Simulation summary

compound, theory, remark, result
single adatom of Co on Mo(110) with one quarter of its top-layer sites taken by Ti, r²SCAN+rVV10, functionals disagree on its spin; the added element's arrangement is assumed, "minimum adatom–Mo distance in the ground-state adsorption geometry 2.42 Å; height h at the preferred adsorption site, above the top atom of the clean surface 1.72 Å; Bader charge in the ground-state adsorption site -0.34 e; abs(μ_spin) on the adatom (Hirshfeld, lowest site) 1.98 Bohr magnetons"
single adatom of W on Cu(111) with one quarter of its top-layer sites taken by Mo, PBEsol, the added element's arrangement is assumed, shortest distance to an Mo atom at the transition state of the lowest-barrier hop 2.13 Å; elevation above the unadsorbed surface's outermost atom at the activated state of the easiest hop 1.60 Å; net atomic charge from Bader analysis at the saddle of the easiest hop 0.22 e; adatom spin moment magnitude (Hirshfeld) at the lowest-barrier hopping saddle point 0.05 Bohr magnetons